Within LAK on r2SCAN geometries, F-43m 3C-SiC with 0.926% Ge occupancy of the C site (4.5×10²⁰ cm⁻³) (periodic array of neutral dopants, at the undoped r2SCAN lattice, no spin-orbit coupling) (remark: not checked against measurements) is found to have a CB velocity ratio (doped/undoped, corrected for zone folding, at the E<sub>F</sub> expected for 1 e⁻ per dopant) of 1, a Bloch spectral weight of the unfolded CB where E<sub>F</sub> would lie if each dopant donated one electron of 95 %, a Ge-derived fraction of the conduction band (CB) at the nominal Fermi level for one electron per impurity of 1.1 % and a host CB weight on the substitution site before doping (at E<sub>F</sub> for one electron per dopant) of 0.2 %.
Within RPBE//rev-vdW-DF2, the reaction SiBr3I* → SiBr2I* + Br* on Si-terminated ZrSi2(021) (axes c < a < b) (remark: the path may rise further; only an estimate, as no saddle converged) is found to have an E<sub>a</sub>,app (from the gas-phase reactant) of 0.24 eV.
An O atom (neighbours Zn at 1.93 Å (which has 4 O), Zn at 1.97 Å (3 O), In at 2.18 Å (5 O), In at 2.34 Å (5 O); 2.77 Å from the defect) at an O vacancy (charge 0; the missing O was bonded to 2 In and 1 Zn; nearest metals Zn at 1.7 Å, In at 1.7 Å, In at 2.1 Å, In at 3.2 Å and In at 3.4 Å) in a-In-Zn-O (cation ratio In:Zn = 1:1) was studied in r2SCAN ΔSCF (remark: not checked against measurements; a learned potential made the glass), where its O 1s BE shift vs. mean O BE of the defect-free film equals 0.22 eV.
Within harmonic transition-state theory on rev-vdW-DF2, the reaction SiClI2* → SiClI* + I* on Ni-terminated δ-Ni2Si(100) (axes b < a < c) (remark: this method missed its lab check on barriers; an adsorbate has partly split; the path may not begin at the reactant's pose; no saddle was found on the path) is found to have a log10(k<sub>rev</sub>/s⁻¹) at 300 °C, per site at unit coverages of 6.8.
the reaction CH3CH2C(O)CHCHCHCH* → CH3CHC(O)CHCHCHCH* + H* on Ir(111) was studied in harmonic transition-state theory on rev-vdW-DF2 (remark: this method missed its lab check on barriers), where its 200 °C forward rate constant, log10(k/s⁻¹) equals 8.4, its 300 °C forward rate constant, log10(k/s⁻¹) equals 9.0, its 400 °C forward rate constant, log10(k/s⁻¹) equals 9.5 and its log10(k<sub>rev</sub>/s⁻¹) at 300 °C, per site at unit coverages equals 5.2.
one N atom replacing one O atom in amorphous In-Ga oxide (In:Ga atomic ratio 2:1) (at an O site originally bonded to Ga at 1.90 Å, In at 2.14 Å, In at 2.20 Å, In at 2.43 Å) was studied in HSE06 hybrid DFT (remark: a learned potential made the glass; not checked against measurements, and a related check on crystals missed; a single hole may be bound too weakly; one site in one model), where its U_eff equals -0.25 eV.
Within r2SCAN meta-GGA, an O atom (bonded to 4 Zn; to 1 In and 3 Zn without the defect; 3.47 Å from the defect) at an O vacancy (charge 0; the missing O was bonded to 2 In and 2 Zn; nearest metals In at 1.7 Å, Zn at 2.3 Å, In at 2.5 Å, Zn at 2.6 Å and Zn at 3.1 Å) in a-In-Zn-O (cation ratio In:Zn = 1:3) (remark: not checked against measurements; a learned potential made the glass; it may ionize in a larger cell; includes a lasting rearrangement of the glass; with the core hole its sign may differ) is found to have an O 1s XPS binding energy shift (initial-state approximation) referenced to the mean of all O sites in the defect-free film of 0.15 eV and a defect-induced initial-state shift in the O 1s binding energy of the same atom of 0.00 eV.
The reaction O-H* + Hf(NEt2)4 → O-Hf(NEt2)3* + HNEt2 (first ligand exchange) on α-cristobalite SiO<sub>2</sub>(101) surface with a single-silanol density of 4.9 nm⁻² (1.63 nm² cell) was studied in rev-vdW-DF2//r2SCAN+rVV10 (remark: not checked against measurements; other bonds change too), where its overall reaction energy, from separated reactants to separated products equals -2.53 eV.
wurtzite GaN with Mg on 37.5% of the cation sites and W on 12.5% of the cation sites (stress-free, one quasi-random Ga24Mg18W6N48 cell) was studied in r2SCAN meta-GGA (remark: not checked against measurements; the gap is narrow, which makes responses unsure), where its kt² equals 7.5 %.
Within r2SCAN meta-GGA, Ge on N's site in beta-Si3N4 (P63/m) (on the N site with 3 Si neighbours at a mean 1.74 Å, net spin 1 μB at charge -2 and 0 μB at charge -3) (remark: it has rearranged away from the named sites; one charge is never the lowest (negative U); from an extrapolated curve; such barriers missed their lab check, and real ones can be far lower) is found to have an E<sub>b</sub>,p (classical, CC diagram, q = -3 before capture) of 1.54 eV.
Sr2GeN2 (Cmce) (r2SCAN structure, axes a < b < c) was studied in r2SCAN+SOC (remark: its Fermi surface is small, so slight doping could change this greatly), where its Fermi velocity averaged over the Fermi surface equals 3.15 ×10⁵ m/s.
Within HISS, an unsaturated bond on a Si atom bonded to three other Si atoms, close to the interface of SiO<sub>2</sub> on Si(001), model 3 (0.9 Å into the Si from interface 2) (remark: one site in one model; shallow levels aren't counted) is found to have a thermodynamically stable charge state with the Fermi level at the Si valence band maximum of 0.00 e and a stable charge q with the Fermi energy at the bottom of the Si conduction band of -1 e.
an AbA BcB-stacked WS<sub>2</sub> bilayer at 0° twist (at -1% biaxial strain, sites lettered from the bottom, anions in capitals) was studied in rev-vdW-DF2 (remark: not checked against measurements; sensitive to the choice of valence shells), where its spacing of the atomic planes bounding the van der Waals gap equals 3.064 Å.
Within rev-vdW-DF2//r2SCAN+rVV10, the reaction C2H3O2* + H* → AcOH at a full inhibitor layer of acetic acid (bound by AcOH + OH* → C2H3O2* + H2O; 5.4 per nm²) on a-Al<sub>2</sub>O<sub>3</sub> (7.2 OH/nm²) (1.11 nm² cell) (remark: r2SCAN+rVV10 missed its lab check on layers' densities and losses; one patch of a glass that a learned potential made; other bonds change too; the slab has a lower form) is found to have a reaction energy to the separated products of 1.57 eV and a gaseous product desorption energy of 0.34 eV.
Within ωB97M-V/SMD//B3LYP-D4, the aqueous cleavage of the B-N bond of B(OH)2-NHB(NH2)2 (a cluster model of boron nitride) by H3PO4 (3 further explicit waters, etchant at 1 mol/L, associative path) (remark: this method missed its lab check) is found to have a ΔE<sub>el</sub>(separated reactants → product complex) of -94.8 kJ/mol.
Within transition-state theory on rev-vdW-DF2//r2SCAN+rVV10, the reaction GeH4(g) → GeH3* + H* (dissociative adsorption) at the two atoms of one dimer (bare Ge and bare Ge) on H-terminated Si(001)-(2×1) except at the reaction site (2.36 nm² cell) (remark: r2SCAN+rVV10 missed its lab check on barriers) is found to have a log10 of the rate in s⁻¹ per unoccupied site for gas-phase reactant at 1 Torr crossing the barrier at 400 °C of 0.4, a log10 of the rate in s⁻¹ per unoccupied site for gas-phase reactant at 1 Torr crossing the barrier at 600 °C of 1.1, a log10 of the rate in s⁻¹ per unoccupied site for gas-phase reactant at 1 Torr crossing the barrier at 800 °C of 1.6, a log10 of the rate in s⁻¹ per unoccupied site for gas-phase reactant at 1 Torr crossing the barrier at 1000 °C of 1.9, a log10(k/s⁻¹) from the adsorbed state at 400 °C of 7.8 and a log10(k/s⁻¹) from the adsorbed state at 600 °C of 8.8.
a nanosheet of MoS<sub>2</sub> with 5 layers arranged as AbA BcB AbA BaB AcA (sites lettered from the bottom, anions in capitals) was studied in DFT-LDA (remark: not checked against measurements), where its mean on-site electrostatic potential of layer 2 with respect to that of layer 1 (layers labeled from the bottom) equals -65.9 mV, its mean on-site electrostatic potential of layer 3 with respect to that of layer 2 (layers labeled from the bottom) equals 78.0 mV, its mean on-site electrostatic potential of layer 4 with respect to that of layer 3 (layers labeled from the bottom) equals 0.0 mV and its mean on-site electrostatic potential of layer 5 with respect to that of layer 4 (layers labeled from the bottom) equals -93.8 mV.
tetragonal (P42/nmc) ZrO2 with Ce on 12.5% of the cation sites, with the dopants filling adjacent cation planes in turn, normal to the polar phase's b axis (stress-free, Zr28Ce4O64 cell) was studied in HSE06 hybrid DFT (remark: the same calculation in r2SCAN+rVV10 missed its lab check), where its orientationally averaged static dielectric constant, clamped cell equals 51.9, its minimum principal static dielectric constant (clamped, constant strain) equals 20.5, its second-largest principal static permittivity at constant strain equals 64.9 and its highest principal static k value at fixed strain equals 70.3.
the gas-phase dissociative ionization e⁻ + HfCp2(NH2)2 → HfCp2(NH2) + NH2⁺ + 2 e⁻ was studied in B2GP-PLYP-D3(BJ)//ωB97X-D3(BJ) (remark: not checked against measurements), where its thermochemical threshold at 0 K equals 14.84 eV.
Within a collision-limit estimate on PBE0-D3(BJ), the gas-phase reaction Rh(MeCp)(C4H6) → Rh(MeCp) + butadiene (C4H6: butadiene) (remark: not checked against measurements) is found to have an upper bound on log10(k∞/s⁻¹) at 200 °C of -15.4, an upper bound on log10(k∞/s⁻¹) at 300 °C of -9.1 and an upper bound on log10(k∞/s⁻¹) at 400 °C of -4.6.
Within LAK on r2SCAN geometries, an O atom (bonded to 1 In, 1 Ga and 2 Zn; 2.79 Å from the defect) at an O vacancy (charge 0; the missing O was bonded to 3 Ga; nearest metals Ga at 1.6 Å, Ga at 1.8 Å, Ga at 2.4 Å, Zn at 2.7 Å and Ga at 3.5 Å) in amorphous indium gallium zinc oxide with an atomic ratio of In:Ga:Zn = 1:2:1 (remark: such values missed their lab check; a learned potential made the glass) is found to have an oxygen-17 quadrupolar coupling C_Q of -3.47 MHz.
Within optB88-vdW//rev-vdW-DF2, Ti(CH3C(CH2)CH3)I3* → TiI3* + CH3C(CH2)CH3* on the Al-terminated Al3Ti(110) surface (remark: this method puts whole depositions too far uphill) is found to have a ΔE of reaction with adsorbates at infinite separation of -0.14 eV.
Within PBE0-D3(BJ), the gas-phase reaction Hf(NMe2)3(NEt2) → HfH(NMe2)3 + EtN=CHMe (remark: not checked against measurements) is found to have a 298 K reaction enthalpy of 177.9 kJ/mol and a ΔrS(298 K, 1 bar) of 186 J/(mol K).
the cyclo[C(CHC)CHCHCHCHCH] surface species on ruthenium (10-15) was studied in r2SCAN+rVV10//rev-vdW-DF2 (remark: the same calculation in rev-vdW-DF2 missed its lab check), where its formation energy with CH<sub>4</sub>(g) and H<sub>2</sub>(g) as reference states equals 6.50 eV.
Within DFT-LDA, an anatase TiO<sub>2</sub> supercell of 8 formula units with 1 Ti replaced by Sr and 2 H added interstitially (lowest arrangement found, stress-free) (remark: the same calculation in r2SCAN+rVV10 missed its lab check; the rutile cell is partly reconstructed; these methods wrongly put other TiO2 phases below rutile) is found to have a ΔE vs. rutile of -85.8 meV per formula unit.
Within LAK + Boltzmann transport, fcc Cu(110) roughened by a two-layer-high mound of about one monolayer of its own atoms (108 Å² surface cell) (remark: the same calculation in r2SCAN missed its lab check) is found to have a 1 − p, with p the Fuchs specularity parameter (0 for specular reflection) of 0.507, a dρ/d(1/t) per surface in the thick-film limit, averaged over transport directions of 6.68 μΩ cm nm, a dρ/d(1/t) per surface in the thick-film limit, J ∥ [1-10] of 4.78 μΩ cm nm and a dρ/d(1/t) per surface in the thick-film limit, J ∥ [001] of 8.61 μΩ cm nm.
the reaction C2H5* → CH3CH* + H* on Ru/Si-terminated CsCl-type RuSi(110) was studied in r2SCAN+rVV10//rev-vdW-DF2 (remark: the same calculation in rev-vdW-DF2 missed its lab check), where its activation energy from the adsorbed reactant equals 0.62 eV.
O vacancy with added S near the amorphous SiO<sub>2</sub>/amorphous InGaZnO<sub>4</sub> interface (model 2) (0.4 Å into the amorphous SiO2 from interface 1) was studied in r2SCAN meta-GGA (remark: one site in one model; includes a wider rearrangement of the stack; the same calculation in HSE06 missed its lab check), where its thermodynamic transition level ε(+2/0) relative to the valence band maximum of amorphous InGaZnO<sub>4</sub> equals 0.24 eV.
Within DFT (PBEsol), Al substituting for W in an amorphous SiO<sub>2</sub> capacitor with W(110) electrodes and 1.8 additional O atoms per nm² (in the electrode's outer plane at interface 1, at a site bonded to 2 O + 8 W, 8.8×10¹³ per cm²) (remark: one site in one model; only its sign was checked against measurements) is found to have a change in n-type Schottky barrier height, ΔSBH_n (positive with rising EWF) of 0.05 eV.
gaseous CoBr2 (name: cobalt dibromide) was studied in ωB97X-D3(BJ), where its distance between the central Co atom and a coordinating Br atom equals 2.227 Å and its angle between two Co–Br bonds equals 180 degrees.
the gas-phase dissociative electron attachment e⁻ + WMe → W + CH3⁻ was studied in PBE0-D3(BJ)//ωB97X-D3(BJ) (remark: not checked against measurements; a ground state's spin is unsure), where its thermochemical threshold at 0 K equals 2.72 eV.
an isolated system of one neutral rubidium atom and one neutral gold atom (lowest electronic state found, head-on collision, by centre-of-mass energy) was studied in scalar-relativistic CCSD(T) (remark: not checked against measurements), where its turning-point distance for a collision energy of 1 eV equals 2.076 Å, its turning-point distance for a collision energy of 3 eV equals 1.954 Å, its turning-point distance for a collision energy of 10 eV equals 1.730 Å, its turning-point distance for a collision energy of 30 eV equals 1.481 Å, its turning-point distance for a collision energy of 100 eV equals 1.201 Å and its turning-point distance for a collision energy of 300 eV equals 0.959 Å.